non-crystalline In-Zn oxide of metal composition In:Zn = 1:5, Zn atom (bonded to 3 O and 1 H; to 4 O without the defect; 1.82 Å from the defect) at an O vacancy holding one H (charge -1; as H on metal; the missing O was bonded to 1 In and 3 Zn; nearest metals Zn at 1.8 Å, Zn at 2.0 Å, Zn at 2.2 Å, In at 2.7 Å and Zn at 3.0 Å)
functional: DFT (r2SCAN)
remark: not checked against measurements; a learned potential made the glass; it may ionize in a larger cell; metals trap two of the electrons, and in HSE06 such forms are almost never as stable as charge +1; includes a lasting rearrangement of the glass; without the cell's charged background, about 0.2 eV higher per unit of positive charge; with the core hole its sign may differ
Zn 1s BE shift (initial state only) vs. mean Zn BE of the defect-free film: 0.69 eV
initial-state Zn 1s core-level shift (CLS) from the same atom's binding energy in the pristine structure: 0.56 eV

non-crystalline Ga-Zn oxide of metal composition Ga:Zn = 1:5, Zn atom (neighbours O at 1.86 and 1.92 Å; H at 1.67 and 2.10 Å; nearest metal Zn at 2.82 Å; 1.59 Å from the defect) at an O vacancy holding two H (charge 0; as two H on metals; the missing O was bonded to 1 Ga and 3 Zn; nearest metals Zn at 1.6 Å, Ga at 2.0 Å, Zn at 2.2 Å, Zn at 2.3 Å and Ga at 3.3 Å)
functional: DFT (r2SCAN)
remark: not checked against measurements; a learned potential made the glass; with the core hole its sign may differ
Zn 1s BE shift (initial state only) vs. mean Zn BE of the defect-free film: 1.07 eV
initial-state Zn 1s core-level shift (CLS) from the same atom's binding energy in the pristine structure: 0.67 eV

non-crystalline In-Zn oxide of metal composition In:Zn = 1:2, Zn atom (bonded to 4 O; 3.15 Å from the defect) at interstitial H (charge -1; as a hydroxyl; nearest metals Zn at 2.4 Å, Zn at 2.5 Å, Zn at 2.5 Å, Zn at 2.5 Å and In at 3.1 Å)
functional: DFT (r2SCAN)
remark: not checked against measurements; a learned potential made the glass; it may ionize in a larger cell; metals trap two of the electrons, and in HSE06 such forms are almost never as stable as charge +1; includes a lasting rearrangement of the glass; without the cell's charged background, about 0.2 eV higher per unit of positive charge; with the core hole its sign may differ
Zn 1s BE shift (initial state only) vs. mean Zn BE of the defect-free film: -0.39 eV
initial-state Zn 1s core-level shift (CLS) from the same atom's binding energy in the pristine structure: -0.28 eV

amorphous oxide with a metal composition of In:Ga:Zn = 1:4:1, Zn atom (neighbours O at 1.90, 2.05, 2.07 and 2.39 Å; H at 1.64 Å; nearest metal Ga at 2.79 Å; 1.64 Å from the defect) at an O vacancy holding one H (charge -1; as H on metal; the missing O was bonded to 3 Ga and 1 Zn; nearest metals Ga at 1.5 Å, Ga at 1.8 Å, Zn at 2.2 Å, Ga at 2.4 Å and Zn at 3.4 Å)
functional: DFT (r2SCAN)
remark: not checked against measurements; a learned potential made the glass; it may ionize in a larger cell; metals trap two of the electrons, and in HSE06 such forms are almost never as stable as charge +1; without the cell's charged background, about 0.2 eV higher per unit of positive charge; with the core hole its sign may differ
Zn 1s BE shift (initial state only) vs. mean Zn BE of the defect-free film: 0.38 eV
initial-state Zn 1s core-level shift (CLS) from the same atom's binding energy in the pristine structure: 0.08 eV

non-crystalline Ga-Zn oxide of metal composition Ga:Zn = 1:1, Zn atom (bonded to 4 O; 3.70 Å from the defect) at an O vacancy holding two H (charge +2; as one H on metal and a hydroxyl; the missing O was bonded to 2 Ga and 1 Zn; nearest metals Ga at 1.5 Å, Zn at 2.4 Å, Ga at 2.5 Å, Zn at 3.1 Å and Zn at 3.3 Å)
functional: DFT (r2SCAN)
remark: not checked against measurements; a learned potential made the glass; without the cell's charged background, about 0.2 eV higher per unit of positive charge; with the core hole its sign may differ
Zn 1s BE shift (initial state only) vs. mean Zn BE of the defect-free film: 0.35 eV
initial-state Zn 1s core-level shift (CLS) from the same atom's binding energy in the pristine structure: -0.09 eV

amorphous InGaZnO4 (cooled at 270 K/ps), Zn atom (bonded to 4 O; 3.88 Å from the defect) at an O vacancy with one H 3.0 Å away (charge -1; as H on metal; the missing O was bonded to 1 In, 1 Ga and 1 Zn; the metals nearest to the vacant site are Zn at 1.6 Å, In at 2.0 Å, Ga at 2.5 Å, Zn at 3.1 Å and Zn at 3.5 Å)
functional: DFT (r2SCAN)
remark: not checked against measurements; a learned potential made the glass; it may ionize in a larger cell; metals trap two of the electrons, and in HSE06 such forms are almost never as stable as charge +1; includes a lasting rearrangement of the glass; without the cell's charged background, about 0.2 eV higher per unit of positive charge; with the core hole its sign may differ
Zn 1s BE shift (initial state only) vs. mean Zn BE of the defect-free film: 0.29 eV
initial-state Zn 1s core-level shift (CLS) from the same atom's binding energy in the pristine structure: 0.04 eV

non-crystalline In-Zn oxide of metal composition In:Zn = 1:3, Zn atom (bonded to 4 O; 3.94 Å from the defect) at an O vacancy with one H 4.1 Å away (charge -1; as H on metal; the missing O was bonded to 1 In and 3 Zn; the metals nearest to the vacant site are In at 1.4 Å, Zn at 1.8 Å, Zn at 2.1 Å, Zn at 2.7 Å and Zn at 3.3 Å)
functional: DFT (r2SCAN)
remark: not checked against measurements; a learned potential made the glass; it may ionize in a larger cell; metals trap two of the electrons, and in HSE06 such forms are almost never as stable as charge +1; without the cell's charged background, about 0.2 eV higher per unit of positive charge; with the core hole its sign may differ
Zn 1s BE shift (initial state only) vs. mean Zn BE of the defect-free film: -0.25 eV
initial-state Zn 1s core-level shift (CLS) from the same atom's binding energy in the pristine structure: 0.12 eV

amorphous In-Ga-Zn oxide (In:Ga:Zn = 1:1:2), Zn atom (bonded to 3 O and 1 H; to 4 O without the defect; 1.89 Å from the defect) at an O vacancy with one H 3.4 Å away (charge -1; as H on metal; the missing O was bonded to 1 Ga and 3 Zn; the metals nearest to the vacant site are Zn at 1.5 Å, Ga at 1.6 Å, Zn at 2.8 Å, Zn at 3.3 Å and Zn at 3.4 Å)
functional: DFT (r2SCAN)
remark: not checked against measurements; a learned potential made the glass; metals trap two of the electrons, and in HSE06 such forms are almost never as stable as charge +1; without the cell's charged background, about 0.2 eV higher per unit of positive charge; with the core hole its sign may differ
Zn 1s BE shift (initial state only) vs. mean Zn BE of the defect-free film: 0.91 eV
initial-state Zn 1s core-level shift (CLS) from the same atom's binding energy in the pristine structure: 1.06 eV

amorphous oxide with a metal composition of In:Ga:Zn = 2:3:1, Zn atom (bonded to 3 O; to 4 O without the defect; 3.52 Å from the defect) at an O vacancy with one H 6.0 Å away (charge -1; as H on metal; the missing O was bonded to 1 In and 2 Ga; the metals nearest to the vacant site are In at 2.0 Å, Zn at 2.3 Å, Ga at 2.5 Å, Ga at 3.0 Å and In at 3.1 Å)
functional: DFT (r2SCAN)
remark: not checked against measurements; a learned potential made the glass; it may ionize in a larger cell; metals trap two of the electrons, and in HSE06 such forms are almost never as stable as charge +1; without the cell's charged background, about 0.2 eV higher per unit of positive charge; with the core hole its sign may differ
Zn 1s BE shift (initial state only) vs. mean Zn BE of the defect-free film: 0.73 eV
initial-state Zn 1s core-level shift (CLS) from the same atom's binding energy in the pristine structure: 0.35 eV

non-crystalline In-Zn oxide of metal composition In:Zn = 2:1, Zn atom (bonded to 3 O; to 4 O without the defect; 2.73 Å from the defect) at an O vacancy holding one H (charge +1; as H on metal; the missing O was bonded to 3 In and 1 Zn; nearest metals In at 2.3 Å, In at 2.4 Å, In at 2.4 Å, Zn at 2.7 Å and In at 2.9 Å)
functional: DFT (r2SCAN)
remark: not checked against measurements; a learned potential made the glass; the structure isn't a minimum in HSE06; includes a lasting rearrangement of the glass; without the cell's charged background, about 0.2 eV higher per unit of positive charge; with the core hole its sign may differ
Zn 1s BE shift (initial state only) vs. mean Zn BE of the defect-free film: 0.58 eV
initial-state Zn 1s core-level shift (CLS) from the same atom's binding energy in the pristine structure: -0.03 eV

amorphous oxide with a metal composition of In:Ga:Zn = 1:3:6, Zn atom (neighbours O at 2.00, 2.04 and 2.10 Å; H at 1.64 Å; nearest metal Zn at 2.62 Å; 1.64 Å from the defect) at interstitial H (charge -1; as H on metal; nearest metals Zn at 1.6 Å, Zn at 1.7 Å, Zn at 2.9 Å, Zn at 3.1 Å and Zn at 3.2 Å)
functional: DFT (r2SCAN)
remark: not checked against measurements; a learned potential made the glass; usually not the lowest form at this charge; includes a lasting rearrangement of the glass; without the cell's charged background, about 0.2 eV higher per unit of positive charge; with the core hole its sign may differ
Zn 1s BE shift (initial state only) vs. mean Zn BE of the defect-free film: 0.95 eV
initial-state Zn 1s core-level shift (CLS) from the same atom's binding energy in the pristine structure: 0.67 eV

amorphous oxide with a metal composition of In:Ga:Zn = 2:1:3, Zn atom (bonded to 4 O; to 5 O without the defect; 3.41 Å from the defect) at interstitial H (charge -1; as H on metal; nearest metals Zn at 1.5 Å, Zn at 1.8 Å, Zn at 1.9 Å, Zn at 2.9 Å and Zn at 3.4 Å)
functional: DFT (r2SCAN)
remark: not checked against measurements; a learned potential made the glass; usually not the lowest form at this charge; includes a lasting rearrangement of the glass; without the cell's charged background, about 0.2 eV higher per unit of positive charge; with the core hole its sign may differ
Zn 1s BE shift (initial state only) vs. mean Zn BE of the defect-free film: 0.29 eV
initial-state Zn 1s core-level shift (CLS) from the same atom's binding energy in the pristine structure: 0.53 eV

amorphous oxide with a metal composition of In:Ga:Zn = 3:1:1, Zn atom (bonded to 4 O; 3.51 Å from the defect) at interstitial H (charge +1; as a hydroxyl; nearest metals In at 2.6 Å, Ga at 2.7 Å, In at 2.7 Å, In at 2.9 Å and In at 3.0 Å)
functional: DFT (r2SCAN)
remark: not checked against measurements; a learned potential made the glass; without the cell's charged background, about 0.2 eV higher per unit of positive charge; with the core hole its sign may differ
Zn 1s BE shift (initial state only) vs. mean Zn BE of the defect-free film: 0.30 eV
initial-state Zn 1s core-level shift (CLS) from the same atom's binding energy in the pristine structure: 0.10 eV

amorphous oxide with a metal composition of In:Ga:Zn = 1:3:2, Zn atom (bonded to 4 O; 3.83 Å from the defect) at an O vacancy holding two H (charge 0; as two H on metals; the missing O was bonded to 1 Ga and 3 Zn; nearest metals Zn at 1.7 Å, Zn at 2.0 Å, Ga at 2.3 Å, Zn at 2.9 Å and Ga at 3.2 Å)
functional: DFT (r2SCAN)
remark: not checked against measurements; a learned potential made the glass; with the core hole its sign may differ
Zn 1s BE shift (initial state only) vs. mean Zn BE of the defect-free film: 0.12 eV
initial-state Zn 1s core-level shift (CLS) from the same atom's binding energy in the pristine structure: -0.06 eV

amorphous Ga-Zn oxide (Ga:Zn = 2:1), Zn atom (bonded to 4 O; 3.48 Å from the defect) at an O vacancy holding one H (charge +1; as H on metal; the missing O was bonded to 2 Ga and 2 Zn; nearest metals Ga at 2.2 Å, Zn at 2.4 Å, Ga at 2.4 Å, Zn at 2.6 Å and Ga at 3.5 Å)
functional: DFT (r2SCAN)
remark: not checked against measurements; a learned potential made the glass; without the cell's charged background, about 0.2 eV higher per unit of positive charge; with the core hole its sign may differ
Zn 1s BE shift (initial state only) vs. mean Zn BE of the defect-free film: 0.10 eV
initial-state Zn 1s core-level shift (CLS) from the same atom's binding energy in the pristine structure: 0.37 eV

non-crystalline Ga-Zn oxide of metal composition Ga:Zn = 1:2, Zn atom (bonded to 4 O; 3.78 Å from the defect) at an O vacancy (charge 0; the missing O was bonded to 4 Zn; nearest metals Zn at 1.7 Å, Zn at 1.8 Å, Zn at 2.0 Å, Zn at 3.1 Å and Zn at 3.3 Å)
functional: DFT (r2SCAN)
remark: not checked against measurements; a learned potential made the glass; with the core hole its sign may differ
Zn 1s BE shift (initial state only) vs. mean Zn BE of the defect-free film: -0.17 eV
initial-state Zn 1s core-level shift (CLS) from the same atom's binding energy in the pristine structure: 0.03 eV